First-principles data

## tetragonal NaAuSe (No. 129)
revPBE results
remark: without LO-TO splitting
highest-frequency Γ mode without LO–TO splitting: 169 1/cm

## monoclinic H<sub>4</sub>CuO<sub>2</sub>Cl<sub>2</sub> (No. 12)
PBEsol results
remark: not the ground state
largest atomic spin magnetic moment: 0.597 μ_B

## trigonal ZrSiCSn (No. 156)
PET-MAD-S 1.6 (machine-learned potential) results
V/N: 18.5 Å^3/atom

## InAlP2 (P-4m2), -3% uniaxial strain along [001]
PBEsol results
mean ε<sub>trans</sub>: 1.071 %